DFT results

crystal  space group  method  mass density [g/cc]  ⟨d_NN⟩ [angstrom]  unit cell dimension a [angstrom]  c [angstrom]  average nearest-neighbor distance at the 4-coordinate As site [angstrom]
tetragonal Al7AsSb6  I-4m2, No. 119  HSE  4.156  2.633  4.315  42.68  2.534